Compound & Space group & Case & measured & Method & Calculated band gap [eV] \\
\hline
In$_2$Al$_4$N$_3$As$_3$ & P3m1, No. 156 & +4.5% shear strain between [0001] and [1-100] & - & HSE06 & 0.00 \\
ordered RuAs$_{1.5}$P$_{0.5}$ & Pm, No. 6 & +2.4% biaxial strain in the (001) plane, other dimensions held & - & HSE06 & 0.81 \\
VO2 & Fmm2 & - & VO2 (phase not stated): band gap = 0.67 eV (semiconducting state, below transition) & PBEsol+DMFT & 0.00 \\
Sr$_3$PbSn$_2$O$_9$ & P$\bar{3}$m1, No. 164 & - & - & HSE06 & 1.86 \\
BaSb$_3$ & P2$_1$/c, No. 14 & - & - & PBEsol & 0.22 \\
Ir$_2$Al$_3$ & P6$_3$/mmc, No. 194 & at 6 GPa & - & LAK & 0.00 \\
ZnHfO$_3$ & R3c, No. 161 & - & - & r2SCAN0 & 6.66 \\
ThSi2-type YSi2 & I41/amd & - & YSi2 (phase not stated): band gap = 0 eV (metallic, no gap) & r2SCAN+SOC & 0.00 \\
Ac$_2$HfN$_2$S$_2$ & I4/mmm, No. 139 & - & - & r2SCAN+SOC & 1.21 \\
selenium disulphide & P$\bar{3}$m1, No. 164 & - & - & DD-RSH-CAM & 0.89 \\
LaAlSiO & P63mc & at 5 GPa & - & HSE06 & 0.96 \\
C$_6$H$_5$FN$_2$ & P$\bar{1}$, No. 2 & at 4 GPa & - & DSH & 5.78 \\